First-principles data

- OH-terminated amorphous HfO$_{2}$ (6.7 OH nm⁻²), surface O atom (bonded to 2 Hf, and to Al of the adsorbate; 1.0 Å below the adsorbate-free surface's top heavy atom) beside the adsorbed product of the step O-H* + AlEt3 → O-AlEt2* + C2H6, coverage 0.84 per nm²: r2SCAN+rVV10 (remark: one small patch, and a learned potential made the glass; the product may have lower forms) smallest bond length d(O–Hf) 2.04 Å, longest O-Hf bond distance 2.14 Å, surface–adsorbate O–Al bond length 1.82 Å